Calculated properties

Compound & Space group & System & Theory & Remark & Result \\
\hline
adsorbed HI on W(110) & - & - & detailed balance with unit sticking on rev-vdW-DF2 & this method missed its lab check on binding energies & lg(k_des/s⁻¹) at T = 200 °C 6.5; lg(k_des/s⁻¹) at T = 300 °C 8.0; lg(k_des/s⁻¹) at T = 400 °C 9.0 \\
the reaction TiHBr3* + H* → TiBr3* + H2* on Al-terminated Al3Ti(110) & - & - & harmonic transition-state theory on optB88-vdW//rev-vdW-DF2 & the same calculation in rev-vdW-DF2 missed its lab check on barriers; the saddle is only one stage's, and another may be higher; DFT didn't follow the whole path & log10 of the forward rate coefficient in s⁻¹ per surface site at 200 °C, for unit coverages of the reactants 3.9; log10 of the forward rate coefficient in s⁻¹ per surface site at 300 °C, for unit coverages of the reactants 5.6; log10 of the forward rate coefficient in s⁻¹ per surface site at 400 °C, for unit coverages of the reactants 6.8 \\
amorphous Zn2SiO4 & - & reaction Si-O + HF → Si-F + H-O of one molecule with one Si-O bond, at one 1.61 Å bond picked as typical, with the attacked Si bonded to 4 O, and the leaving O to 1 Si and 2 Zn at angles of 130° and 139° to the bond & r²SCAN on r²SCAN+rVV10 geometries & the same calculation in r2SCAN+rVV10 missed its lab check on reaction energies; a learned potential made the glass; other bonds change too; the search is unsure in glasses with a metal; the molecule splits at another bond first; the attacked bond doesn't fully break & E(product) − E(empty glass) − E(free molecule) -0.12 eV \\
beta-Si3N4 & #176 & sulfur substituting for nitrogen (S_N), charge -2, spin 1/2, on the N site with 3 Si at a mean 1.74 Å, about C1 symmetry, nucleus: S with 2 Si at 2.21 to 2.22 Å, part of the defect, 2.21 Å from the atom with the most spin & HSE06 & this charge is never the stable one & ³³S nuclear quadrupole coupling constant 13.8 MHz; electric field gradient asymmetry parameter 0.22; spin-up minus spin-down electron count in the atom's Voronoi cell 0.137 electrons; PAW-sphere s spin population of the atom 0.003 electrons; p-orbital spin population in the atom's PAW sphere 0.081 electrons; d-projected spin magnetization within the atom's PAW sphere 0.004 electrons \\
bare NiSi(010), in the setting Pnma, whose b is the shortest axis & - & C atom (bonded to 3 F and C; one of 2 alike) of intact adsorbed hexafluoroacetylacetone (enol), coverage 0.89 per nm² & r²SCAN on r²SCAN+rVV10 geometries & the thin slab distorts; the surface is metastable, as it has a lower form & initial-state Bader charge of C (no core hole) 1.88 e; QTAIM charge of C in the presence of the core hole, including the hole's charge 0.83 e; Bader electrons gained by the adsorbate upon core-hole creation (overestimates the charge transfer) 0.62; initial-state ΔBE(C 1s) range across like atoms (max − min) 0.08 eV \\
amorphous InGaZnO4 & - & Zn atom (bonded to 5 O; 3.36 Å from the defect) at interstitial H (charge -1; as H on metal; nearest metals Zn at 1.7 Å, In at 1.9 Å, Zn at 2.6 Å, Zn at 3.4 Å and Ga at 3.4 Å) & LAK on r²SCAN geometries & such values missed their lab check; a learned potential made the glass; usually not the lowest form at this charge & QCC C_Q for Zn-67 5.3 MHz \\
aqueous-phase oxidation of Si(SiH3)2F-SiH3 (a model cluster for silicon) by HO2⁻ at the Si-Si bond & - & 3 additional explicit water molecules, 1 M etchant, stepwise oxidation & DLPNO-CCSD(T)/CBS//B3LYP-D4 plus ωB97M-V/SMD solvation & this method missed its lab check & Gibbs free energy of the reactant complex relative to the separated reactants at 25 °C 27.9 kJ/mol; free-energy difference at 25 °C (first intermediate, an adduct, minus separated reactants) 25.7 kJ/mol; Gibbs energy of the second transition state relative to the separated reactants (Si-O forms and Si-O breaks, 25 °C) 30.5 kJ/mol; Gibbs energy of the second intermediate relative to the separated reactants (with the bond whole, 25 °C) 19.7 kJ/mol; Gibbs energy of the third transition state relative to the separated reactants (Si-O forms and Si-O breaks, 25 °C) 23.4 kJ/mol; Gibbs free energy change for forming the third intermediate (adduct) from the isolated reactants at 25 °C -22.5 kJ/mol \\
amorphous In-Ga-Zn-O (In:Ga:Zn = 1:2:1) & - & Ga atom (bonded to 4 O at 1.80 to 1.91 Å), defect-free, melt-quenched sample 2 & r²SCAN & such values missed their lab check; a learned potential made the glass & ⁷¹Ga NMR quadrupolar coupling parameter C_Q 20.9 MHz; quadrupolar asymmetry parameter η_Q 0.82 \\
gas-phase dissociation TiCl(OMe)2⁻ → Ti(OMe)2 + Cl⁻ & - & - & ωB97M-V//ωB97X-D3(BJ) & not checked against measurements; a ground state's spin is unsure & fragmentation energy at 0 K 1.93 eV \\
gallium zinc oxide (amorphous, 1 Ga per 2 Zn) & - & O atom (bonded to 2 Ga and 1 Zn; 2.72 Å from the defect) at an O vacancy holding two H (charge +2; as one H on metal and a hydroxyl; the missing O was bonded to 1 Ga and 3 Zn; nearest metals Ga at 1.9 Å, Zn at 1.9 Å, Zn at 2.1 Å, Zn at 2.8 Å and Zn at 3.3 Å) & r²SCAN & such values missed their lab check; a learned potential made the glass & ¹⁷O quadrupolar coupling constant C_Q 4.93 MHz; quadrupolar asymmetry parameter η_Q 0.89 \\
gas-phase reaction Sn(NMe2)3 → Sn(NMe2)2 + NMe2 & - & - & ωB97M-V//PBE0-D3(BJ) & not checked against measurements & bond dissociation enthalpy, ΔH_298 77.8 kJ/mol; Gibbs free energy of reaction at 298 K and 1 bar 25 kJ/mol; Gibbs free energy of reaction at 500 K and 1 bar -13 kJ/mol; Gibbs free energy of reaction at 700 K and 1 bar -50 kJ/mol \\
θ-CuAl2 with Mo substituted on Al sites at the (101)[010] symmetric tilt grain boundary & - & solute on the Al site 3.5 Å away from the interface plane, boundary area of 0.92 nm² per solute atom & r²SCAN & not checked against measurements; a lower structure of the clean boundary exists & bulk-to-segregation-site energy difference for the solute, substitutional in bulk CuAl2 as reference (negative = exothermic segregation) 0.12 eV \\